| crystal | symmetry | system | method | remark | result |
|---|---|---|---|---|---|
| Co$_4$Ni$_5$(301) surface | I4/mmm, tetragonal | - | DFT (r2SCAN) | on (301), next to Co | H$_2$O dissociation barrier relative to the adsorbed molecule at the r2SCAN level 0.94 eV; H$_2$O dissociation barrier starting from the gas-phase molecule at the r2SCAN level 0.46 eV; TS energy for H$_2$O bond scission calculated with the r2SCAN meta-GGA 0.459 eV |
| Y$_{16}$Si$_{12}$S | P1, triclinic | no spin | DFT (r2SCAN) | - | V/N 24.0 Å³ per atom |
| Yb | Fm-3m | no spin | DFT (r2SCAN) | - | formation energy from the elements 0.00 eV per atom |
| Fe$_7$(BP$_4$O$_{16}$)(PO$_4$)$_4$(100) surface | P1, triclinic | - | r2SCAN+U | - | surface formation energy 0.55 J m-2 |
| ZnBeTe$_2$ | P$\bar{4}$m2, tetragonal | point defect Vac$_{Zn}^{0}$, Zn-rich | r2SCAN+rVV10 | - | defect formation energy 2.48 eV |
| Cs$_2$HgNiCl$_6$ | I4/mmm, tetragonal | - | r2SCAN+rVV10 | - | density 4.69 g cm⁻³; E$_{hull}$ (compound itself excluded from the hull) 33 meV per atom; atomization energy per atom 3.07 eV per atom |
| tetragonal perovskite SrHfO$_3$(100) surface | - | - | the study of adsorption in HSE06 (starting from r2SCAN's structures) | - | adsorption energy E$_{ads}$ of NH$_3$ calculated with the HSE06 hybrid functional -1.16 eV |
| Y$_3$GeN$_2$ | P6$_3$/mmc, hexagonal | - | DFT (r2SCAN) | - | formation energy from the elements -1.53 eV per atom |